DFT-PBEsol run on TaHf2Mg3N6 (space group C2/m), neutral Mg-on-Hf antisite, 36 atoms/cell finished: N(E) within ~0.4 eV of E_F = 0.092 states/eV per atom
r2SCAN+rVV10 run on ZrCo2Si2 (space group I4/mmm), Mn on the Si site, 1/10 substitution finished: N(E) within ~0.4 eV of E_F = 0.535 states/eV per atom, near-E_F spin polarization = 5.92 %, net μ_spin per cell = 3.858 Bohr magnetons, maximum spin magnetic moment on a single atom = 2.952 Bohr magnetons
DFT-PBEsol run on Ru2CoPtAl4 (space group Cmmm) finished: N(E) within ~0.4 eV of E_F = 0.440 states/eV per atom, near-E_F spin polarization = 0.16 %, maximum spin magnetic moment on a single atom = 0.111 Bohr magnetons
EV93 run on Pd3Au3Ga2 (space group P-62m) finished: N(E) within ~0.4 eV of E_F = 0.386 states/eV per atom
DFT-PBEsol run on Sn4TiPd3La2 (space group C222) finished: N(E) within ~0.4 eV of E_F = 0.567 states/eV per atom
MS-B86bl run on PtV2Te6, sheet finished: N(E) within ~0.4 eV of E_F = 0.466 states/eV per atom, near-E_F spin polarization = 43.97 %, maximum spin magnetic moment on a single atom = 1.618 Bohr magnetons
r2SCAN+SOC run on L12 TiCo3 (space group Pm-3m) (remark: doubtful) finished: N(E) within ~0.4 eV of E_F = 0.748 states/eV per atom, maximum spin magnetic moment on a single atom = 1.231 Bohr magnetons, maximum magnitude of the site-projected orbital moment = 0.055 Bohr magnetons
DFT-PBEsol run on Al7La6 (space group R-3m) finished: N(E) within ~0.4 eV of E_F = 0.727 states/eV per atom, modulus of rigidity (Hill average) = 33.57 GPa, modulus of elasticity (Hill average) = 84.61 GPa, C11 = 109.4 GPa, C12 = 37.00 GPa, C13 = 29.78 GPa
DFT (LDA) run on Ge3Si2C (space group I-4m2) finished: N(E) within ~0.4 eV of E_F = 0.053 states/eV per atom
TM run on Ni2AuIn2 (space group P3m1), Cu substituting for Ni (next to 6 Au, 2 In and 3 Ni), 1 in 12 finished: N(E) within ~0.4 eV of E_F = 0.538 states/eV per atom
DFT-PBEsol run on Ni2CoTi2Si4 (space group P3m1), neutral Ni-on-Co antisite, 36 atoms/cell finished: N(E) within ~0.4 eV of E_F = 0.295 states/eV per atom
v2-sregTM run on A15 Mo3Ge finished: N(E) within ~0.4 eV of E_F = 0.493 states/eV per atom